1. NiAs-type CuSn, neutral Cu vacancy defect, supercell of 32 atoms, under copper-rich conditions: DFT-PBE (remark: doubtful: it includes the strain energy of another functional's geometry) defect formation energy -0.04 eV
2. WMoN2 (P63/mmc), neutral Mo-on-W antisite, 32-atom cell, from the pure elements: AM05 (remark: doubtful: it includes the strain energy of another functional's geometry) defect formation energy -0.57 eV
3. Li6SiWS8 (P-42m), neutral Li vacancy (site 2 of 3), 32-atom cell, from the pure elements: r2SCAN+D3(BJ) defect formation energy 2.99 eV
4. tetragonal Ga$_3$In$_3$LuMg (P$\bar{4}$m2), neutral Mg vacancy defect, 32 atoms per supercell, pure elements as reference: PET-MAD-S 1.6 (machine-learned potential) defect formation energy 0.39 eV
5. tetragonal CGeSi$_2$ (P$\bar{4}$m2), neutral Ge antisite on the Si site, (001) biaxial strain ε = -1% (indexed on the ordered crystal's axes), 32 atoms per cell, elemental reference states: PET-OMat-S (machine-learned potential) defect formation energy 0.50 eV
6. zinc-blende hafnium(IV) carbide (F$\bar{4}$3m), neutral interstitial Cu, supercell of 32 atoms, under carbon-rich conditions: DFT-PBEsol defect formation energy -0.95 eV
7. trigonal MoSeTe$_3$W (P3m1), neutral Mo vacancy defect, 24 atoms per supercell, pure elements as reference: MACE-MPA-0 (machine-learned potential) (remark: doubtful: it includes the strain energy of another functional's geometry) defect formation energy 2.68 eV
8. Mg$_2$Y Laves phase, neutral Y antisite on the Mg site (site 1 of 2), supercell of 36 atoms, under yttrium-rich conditions: r2SCAN+rVV10 (remark: doubtful: it includes the strain energy of another functional's geometry) defect formation energy 0.29 eV
9. hexagonal Ga$_2$InN$_3$ (P6$_3$mc), neutral In vacancy defect, 36 atoms per supercell, pure elements as reference: DFT-r2SCAN (remark: doubtful: it includes the strain energy of another functional's geometry) defect formation energy 5.76 eV
10. BeCdSi2P4 (I-4), neutral Be vacancy, relative to the pure elements, supercell of 32 atoms: DFT-PBE defect formation energy 2.91 eV
11. hexagonal MoNbTe$_4$ (P$\bar{6}$m2), neutral Te interstitial, 24 atoms per supercell, pure elements as reference: r2SCAN+SOC (remark: doubtful: it includes the strain energy of another functional's geometry) defect formation energy 2.50 eV
12. InGaSe2 (P-6m2), neutral Se vacancy (next to 3 In), 32-atom cell, from the pure elements: PET-OMat-S+D3(BJ) (machine-learned potential) defect formation energy 2.04 eV